{"compound": "a free-standing (110) film of 4 cation layers cut from rutile (P42/mnm) SnO2", "system": "2×1 cell, with 2 × (O replaced by 2 F) on each face per 43 Å² cell", "method": "r2SCAN+rVV10", "remark": "not checked against measurements", "mean effective coordination number CN_eff for cation plane 1 from the top surface and its counterpart from the bottom surface": 5.8, "mean effective coordination number CN_eff for cation plane 2 from the top surface and its counterpart from the bottom surface": 6.0}